BLYP predicts that the calcium palladium platinum germanide CaPdPtGe₂ [I4̄m2] has a cell volume per atom of 20.8 Å^3/atom.